Computed values

tetragonal dipalladium silicide in P4/nmm, tetragonal, neutral missing silicon atom, 24-atom simulation cell by DFT-r2SCAN → mean outward relaxation of the nearest neighbours around the defect 0.053 Å, maximum displacement of a host atom from its unrelaxed position 0.187 Å
Na2ZrF6 in P-31m, neutral Zr-on-Na antisite, 27-atom cell by DFT-r2SCAN → mean outward relaxation of the nearest neighbours around the defect -0.100 Å, maximum displacement of a host atom from its unrelaxed position 0.146 Å